Calculated properties

the reaction H2* + Cl* → HCl* + H* on Al-terminated D023-ZrAl3(110) by optB88-vdW//rev-vdW-DF2 (remark: the same calculation in rev-vdW-DF2 missed its lab check; DFT didn't follow the whole path) => transition-state energy relative to the separately adsorbed reactants 1.57 eV
the reaction Cu(Me-amd)* + H* → Cu* + HMe-amd* on Al/Cu-terminated η2-CuAl(001) (axes b < c < a), HMe-amd: N,N'-dimethylacetamidine, Me-amd: N,N'-dimethylacetamidinate by RPBE//rev-vdW-DF2 (remark: the saddle is only one stage's, and another may be higher; DFT didn't follow the whole path) => transition-state energy relative to the separately adsorbed reactants 1.42 eV
reaction Rh(acac)(CO)2* + O* → Rh(acac)(CO)* + CO2* on Rh(100), acac: acetylacetonate by RPBE//rev-vdW-DF2 => transition-state energy relative to the separately adsorbed reactants 1.40 eV
reaction Ir(Cp)* + O* → Ir* + cyclo[CH(O)CHCHCHCH]* on Ir(100) by r2SCAN+rVV10//rev-vdW-DF2 (remark: the same calculation in rev-vdW-DF2 missed its lab check; the saddle is only one stage's, and another may be higher; DFT didn't follow the whole path; the saddle is mainly another motion than the bond's breaking) => transition-state energy relative to the separately adsorbed reactants 1.98 eV